Computed values

formula	space group	system	method	remark	result
SnGe7	No. 6	point defect V_Ge[0] (site 11 of 14), 32-atom supercell	LDA	-	electronic DOS in a window of about ±0.4 eV centered on the Fermi energy 0.186 states/eV per atom
Mo9NiSi6	No. 5	point defect V_Mo[0] (15-fold site), 32-atom supercell	r2SCAN	-	electronic DOS in a window of about ±0.4 eV centered on the Fermi energy 0.597 states/eV per atom
NbW3S3Se5	No. 8	point defect V_Se[0] (site 5 of 5), 24-atom supercell	rVV10	-	electronic DOS in a window of about ±0.4 eV centered on the Fermi energy 0.217 states/eV per atom
In3SnBi	No. 12	point defect Ga_In (next to 3 Bi, 6 In and 3 Sn), substituted fraction x = 1/18	PBEsol	doubtful	electronic DOS in a window of about ±0.4 eV centered on the Fermi energy 0.450 states/eV per atom
Hf2Zr2GaSi	No. 5	-	PBEsol	-	electronic DOS in a window of about ±0.4 eV centered on the Fermi energy 0.805 states/eV per atom; isotropic shear modulus μ (Hill approximation) 79.99 GPa; aggregate Young's modulus Y (VRH) 199.2 GPa; ω_max(Γ) of the simulation cell 319.7 cm^-1; mixing energy relative to Zr4GaSi and Hf4GaSi in the I422 structure 3.497 meV per atom; Hill-averaged Poisson ratio 0.245
ZrRhAl5	No. 123	point defect V_Rh[0], 28-atom supercell	r2SCAN+SOC	-	electronic DOS in a window of about ±0.4 eV centered on the Fermi energy 0.311 states/eV per atom
Mg2YAu2	No. 139	-	HISS	-	electronic DOS in a window of about ±0.4 eV centered on the Fermi energy 0.431 states/eV per atom
T′-La2CuO4	-	-	WC	doubtful: the average over energy may be far from the value at the Fermi level itself, and can even change the other way	electronic DOS in a window of about ±0.4 eV centered on the Fermi energy 0.400 states/eV per atom
Rb2NaRuF6	Fm-3m	neutral F vacancy, 30-atom cell	PBEsol	-	electronic DOS in a window of about ±0.4 eV centered on the Fermi energy 0.469 states/eV per atom; spin polarization P close to the Fermi level -78.22 %; total spin magnetic moment of the cell 4 μ_B
HfTiNi2Si8	P1	-	rMS-RPBEl	-	electronic DOS in a window of about ±0.4 eV centered on the Fermi energy 0.379 states/eV per atom
Sn3Ge3Si8	P1	neutral Ge-on-Si antisite (site 2 of 8), 42-atom cell	PBEsol	-	electronic DOS in a window of about ±0.4 eV centered on the Fermi energy 0.074 states/eV per atom
Au4In3Sb	No. 25	point defect Hg_Au (next to 2 Au, 3 In and 4 Sb), dopant: Hg, 25%	HSE06	-	electronic DOS in a window of about ±0.4 eV centered on the Fermi energy 0.318 states/eV per atom
La3Co2Ni4	No. 12	-	GAM	-	electronic DOS in a window of about ±0.4 eV centered on the Fermi energy 0.988 states/eV per atom
CuInGaTe4	No. 16	-	r2SCAN	-	electronic DOS in a window of about ±0.4 eV centered on the Fermi energy 0.533 states/eV per atom; mixing energy relative to CuGa2Te4 and CuIn2Te4 in the P-42m structure 5.082 meV per atom
keithconnite (Pd20Te7)	-	point defect Co_Pd (site 1 of 4), substituted fraction x = 1/20	r2SCAN	-	electronic DOS in a window of about ±0.4 eV centered on the Fermi energy 0.430 states/eV per atom; spin polarization P close to the Fermi level -3.10 %; total spin magnetic moment of the cell 2.033 μ_B; largest atomic spin magnetic moment 1.965 μ_B
Nb2SiC	No. 194	-	WC	-	electronic DOS in a window of about ±0.4 eV centered on the Fermi energy 0.373 states/eV per atom